Calculated properties

Q: What does vdW-DF give for the (11-20) facet of AlB2-type hafnium diboride (6.3 Å slab) (remark: doubtful: it includes the strain energy of another functional's geometry)?
A: The surface energy is 3.39 J m⁻².

Task: estimate the PBE result for the (110) facet of CsRbPtCl₆ (F-43m) (3.7 Å slab).
Answer: surface energy 0.11 J m⁻²

Task: estimate the r²SCAN result for the (010) facet of FeB-type lanthanum monosilicide (7.9 Å slab).
Answer: surface energy 0.87 J m⁻²

Task: estimate the r2SCAN+SOC result for the (11-20) surface of InGaPSb (R3m) (8.6 Å film) (remark: doubtful: it includes the strain energy of another functional's geometry).
Answer: surface energy 0.33 J m⁻²

Q: What does revPBE give for the (010) facet of Ga₅P₂As₃ (Cm) (3.9 Å slab) (remark: doubtful: it includes the strain energy of another functional's geometry)?
A: The surface energy is 0.42 J m⁻².

Q: What does MACE-MPA-0 (machine-learned potential) give for the (110) facet of WGeSi (I4mm) (9.3 Å slab)?
A: The surface energy is 1.51 J m⁻².

Q: What does LDA give for the (11-20) facet of SnGeSTe (R3m) (6.2 Å slab) (remark: doubtful: it includes the strain energy of another functional's geometry)?
A: The surface energy is 0.50 J m⁻².

Q: What does PET-MAD-S 1.6 (machine-learned potential) give for the (010) facet of ZrSiC₂ (Pmc2₁) (12.5 Å slab)?
A: The surface energy is 2.00 J m⁻².

Q: What does SevenNet-l3i5 (machine-learned potential) give for the (11-20) facet of AuCuSn₂ (P-3m1) (4.2 Å slab)?
A: The surface energy is 0.57 J m⁻².

Task: estimate the PBE result for the (010) facet of hafnium zirconate (HfZrO₄) (P2₁/m) (5.4 Å slab) (remark: doubtful: it includes the strain energy of another functional's geometry).
Answer: surface energy 1.40 J m⁻²

Task: estimate the PBEsol result for the (110) surface of rock-salt YN (Fm-3m) (8.7 Å film) (remark: doubtful: it includes the strain energy of another functional's geometry).
Answer: surface energy 2.47 J m⁻²

Q: What does rev-vdW-DF2 give for the (100) surface of TiGaSb (Fdd2) (4.0 Å film) (remark: doubtful: it includes the strain energy of another functional's geometry)?
A: The surface energy is 1.09 J m⁻².

Q: What does PBEsol give for the (11-20) facet of indium(III) nitride (InN) (7.2 Å slab) (remark: doubtful: it includes the strain energy of another functional's geometry)?
A: The surface energy is 1.37 J m⁻².

Task: estimate the MACE-MPA-0 (machine-learned potential) result for the (110) facet of BaFe₂S₃ (Cmcm) (19.8 Å slab).
Answer: surface energy 0.31 J m⁻²

Q: What does optB86b-vdW give for the (0001) surface of ThCd3 (P63/mmc) (9.8 Å film) (remark: doubtful: it includes the strain energy of another functional's geometry)?
A: The surface energy is 1.12 J m⁻².

Q: What does MACE-MPA-0 (machine-learned potential) give for the (110) facet of boron nitride (BN) (F-43m) (5.1 Å slab)?
A: The surface energy is 2.63 J m⁻².

Q: What does PBE give for the (11-20) facet of wurtzite zinc(II) sulfide (7.7 Å slab)?
A: The surface energy is 0.37 J m⁻².

Q: What does PBEsol give for the (10-10) facet of Pb₅Sb (R32) (6.9 Å slab)?
A: The surface energy is 0.33 J m⁻².

Q: What does r²SCAN give for the (10-10) facet of MnPdGe (P-62m) (4.1 Å slab) (remark: doubtful: it includes the strain energy of another functional's geometry)?
A: The surface energy is 1.22 J m⁻².

Q: What does r²SCAN give for the (100) facet of hafnium dioxide (HfO₂) (P4₂/nmc) (5.4 Å slab)?
A: The surface energy is 2.01 J m⁻².

Task: estimate the PBEsol result for the (110) facet of molybdenum tetraboride (MoB₄) (Immm) (7.6 Å slab).
Answer: surface energy 2.30 J m⁻²

Experiment gives the (110) surface of ZnSe (F-43m) a surface energy of 0.6 J/m² ((110) face, fracture energy, fracture experiments).
Q: What does revPBE+D3(BJ) give for the (110) facet of zinc(II) selenide (ZnSe) (6.0 Å slab) (remark: doubtful: it includes the strain energy of another functional's geometry)?
A: The surface energy is 0.69 J m⁻².

Q: What does PBEsol give for the (100) facet of MoSi2-type Hf₂Cu (I4/mmm) (7.8 Å slab)?
A: The surface energy is 2.28 J m⁻².

Task: estimate the PBE+D3(BJ) result for the (110) facet of germanium oxide (GeO₂) (C222₁) (4.4 Å slab) (remark: doubtful: it includes the strain energy of another functional's geometry).
Answer: surface energy 0.42 J m⁻²